DFT results

Within LAK on r²SCAN geometries, an In atom (bonded to 6 O at 2.09 to 2.37 Å) (the higher in coupling of 2 such) in In2O3 in the amorphous state (quenched sample no. 7, free of defects) (remark: such values missed their lab check, which had only other elements; a learned potential made the glass) is found to have a quadrupole coupling C_Q of ¹¹⁵In of -223 MHz.